First-principles data

Mo1 N3 Ta1 W1 (space group R3, no. 146), under biaxial strain of -1.5% in the (0001) plane by PET-MAD-S 1.6 (machine-learned potential) -> energy difference ΔE with respect to the unstrained lattice 8.169 meV atom⁻¹, half-trace of the in-plane stress tensor (compression negative) -8.562 GPa